{"compound": "LaF3(0001)", "system": "ligand transfer F* + TiCl4 → Cl* + TiFCl3, which hands Cl to a top La atom (originally bonded to 9 F), 1.33 nm² supercell", "method": "r²SCAN+rVV10", "remark": "other bonds change too; the saddle may be that of another motion", "Cl-La distance at the transition state (a bond that the reaction forms) [Å]": 2.88, "Ti-F distance at the transition state (a bond that the reaction forms) [Å]": 1.95, "Ti-Cl distance at the transition state (a bond that the reaction breaks) [Å]": 2.48, "F-La distance at the transition state (a bond that the reaction breaks) [Å]": 3.71, "lower bound on the transition state's imaginary frequency [cm-1]": 46}